Formula, Symmetry, System, Method, Strain-induced change in total energy [meV/atom], Mean biaxial stress (tension positive) [GPa]
BaSrHf2O6, Fm-3m, -3% biaxial strain in the (001) plane, PET-OMAD-S (machine-learned potential), 33.42, -13.62